Simulation summary

1. gas-phase reaction Ge(vinyl)4 → GeH(vinyl)3 + C2H2: PBE0-D3(BJ) (remark: not checked against measurements; a lower saddle may have been missed) activation enthalpy at 298 K (one step) 351.0 kJ/mol, activation entropy at 298 K and 1 bar (one step) 1 J/(mol K)
2. the gas-phase reaction GaH2(nPr) → GaH + C3H8: r2SCAN-D4//PBE0-D3(BJ) (remark: not checked against measurements) activation enthalpy at 298 K (one step) 197.9 kJ/mol
3. gas-phase reaction AlH2(SH) → AlH + H2S: ωB97M(2)//PBE0-D3(BJ) (remark: not checked against measurements) activation enthalpy at 298 K (one step) 290.4 kJ/mol
4. gas-phase reaction Sc(Me-amd)3 → Sc(CH3NC(CH3)NCH2)(Me-amd) + HMe-amd, HMe-amd: N,N'-dimethylacetamidine, Me-amd: N,N'-dimethylacetamidinate: ωB97M(2)//PBE0-D3(BJ) (remark: the same calculation in ωB97M-V missed its lab check on main-group barriers; the saddle lies below the separated products; a bond opens before this saddle, over an unknown barrier) activation enthalpy at 298 K (one step) 212.9 kJ/mol
5. gas-phase reaction Ti(nPr)(OMe)3 → TiH(OMe)3 + propene: PBE0-D3(BJ) (remark: not checked against measurements) activation enthalpy at 298 K (one step) 144.2 kJ/mol, activation entropy at 298 K and 1 bar (one step) -25 J/(mol K)
6. WF6 + SiH3 → WF5 + SiH3F (abstraction, gas phase): r2SCAN-D4//ωB97X-D3(BJ) (remark: the same calculation in ωB97M-V missed its lab check on activation energies; strong spin-orbit coupling is left out) activation enthalpy at 298 K (from separated reactants, doublet path) 19.8 kJ/mol
7. the gas-phase protolysis SiCl(CH3)3 + HCOOH → SiCl(CH3)2(OCHO) + CH4: PBE0-D3(BJ)//ωB97X-D3(BJ) (remark: the same calculation in ωB97M-V missed its lab check on activation energies) activation enthalpy at 298 K (from separated reactants, singlet path) 140.7 kJ/mol
8. the gas-phase ligand exchange Ga(CH3)3 + SiH(CH3)3 → GaH(CH3)2 + Si(CH3)4: ωB97M-V//ωB97X-D3(BJ) (remark: not checked against measurements) activation enthalpy at 298 K (from separated reactants, singlet path) 114.6 kJ/mol
9. the gas-phase reaction GaMe2(NEtMe) → GaHMe2 + MeN=CHMe: ωB97M-V//PBE0-D3(BJ) (remark: not checked against measurements) activation enthalpy at 298 K (one step) 149.8 kJ/mol, Gibbs energy of activation at 298 K and 1 bar (one step) 155 kJ/mol, Gibbs energy of activation at 500 K and 1 bar (one step) 156 kJ/mol, Gibbs energy of activation at 700 K and 1 bar (one step) 157 kJ/mol
10. gas-phase reaction TeBr2 + H2O → TeBr(OH) + HBr: CCSD(T)//PBE0-D3(BJ) (remark: not checked against measurements; the barrier from the reactants' complex may be much higher) activation enthalpy at 298 K (one step, from separated reactants) 73.1 kJ/mol
11. gas-phase reaction ZrCp(NMe2)3 + HF → ZrF(NMe2)3 + CpH: r2SCAN-D4//PBE0-D3(BJ) (remark: not checked against measurements; the barrier from the reactants' complex may be much higher) activation enthalpy at 298 K (one step, from separated reactants) 10.4 kJ/mol
12. gas-phase reaction Al(EtCp)(CH3)2 → Al(cyclo[C(CH2CH2)CHCHCHCH])(CH3) + CH4: r2SCAN-D4//PBE0-D3(BJ) (remark: the same calculation in ωB97M-V missed its lab check on main-group barriers) activation enthalpy at 298 K (one step) 187.1 kJ/mol